First-principles data

AlYCO (R3̄m) by DFT (PBEsol) -> lowest optical-branch frequency at the BZ center (negative for an imaginary mode) 105.7 cm-1
Pt₄TaLa₂Si₃ (P4̄m2) by PET-OMat-S (machine-learned potential) -> lowest optical-branch frequency at the BZ center (negative for an imaginary mode) 56.38 cm-1
Co2Pd3Ni3 (Pmmm) by SevenNet-l3i5 (machine-learned potential) -> lowest optical-branch frequency at the BZ center (negative for an imaginary mode) 98.72 cm-1
MnAg₂GeSe₄ (I4̄2m) by DFT (PBEsol) -> lowest optical-branch frequency at the BZ center (negative for an imaginary mode) 33.20 cm-1
In₂Zr₅N₃ (R3̄m) by PET-OMat-S (machine-learned potential) -> lowest optical-branch frequency at the BZ center (negative for an imaginary mode) 55.28 cm-1
NiCoCaSi₂ (P4₂/mmc) by MACE-MPA-0 (machine-learned potential) -> lowest optical-branch frequency at the BZ center (negative for an imaginary mode) 97.42 cm-1
Mg₃CdBe₃S₇ (R3m) by PET-OMAD-S (machine-learned potential) -> lowest optical-branch frequency at the BZ center (negative for an imaginary mode) 31.37 cm-1
NiRu₈MoTa₂ (P3m1) by PET-OMat-S (machine-learned potential) -> lowest optical-branch frequency at the BZ center (negative for an imaginary mode) -111.4 cm-1
AlCoSi (Pnma) by PET-OMat-S (machine-learned potential) -> lowest optical-branch frequency at the BZ center (negative for an imaginary mode) 115.3 cm-1
Al₁₂Y (Fm3̄m) by DFT (PBEsol) -> lowest optical-branch frequency at the BZ center (negative for an imaginary mode) -137.8 cm-1
CdAuTlS₂ (P2/c) by DFT (r2SCAN) -> lowest optical-branch frequency at the BZ center (negative for an imaginary mode) 26.78 cm-1
ZnGaCuPt (F4̄3m) by MACE-MPA-0 (machine-learned potential) -> lowest optical-branch frequency at the BZ center (negative for an imaginary mode) 88.26 cm-1